Computed values

We ran HSE06-D3(BJ)//r2SCAN+rVV10 on the etch step (*NH)2(*O)SiF + HF(g) + HF(g) → (*NH)2SiF2 + *OH + HF(g) (HF breaking the Si-O back bond, with a second HF as the proton's relay; NH in place of two of the site's O neighbours) on α-cristobalite SiO2(101) with 4.9 single silanols per nm² (1.63 nm² cell) (remark: not checked against measurements) and found that its co-adsorption energy of both molecules before reaction (negative if bound) is -1.31 eV, its reaction energy (from the separated reactants to the separated products) is 0.02 eV, its reaction energy (from the separated reactants to the separated products, at the best site found) is -0.10 eV and its reaction energy (from the separated reactants to the adsorbed products, before desorption) is -0.47 eV.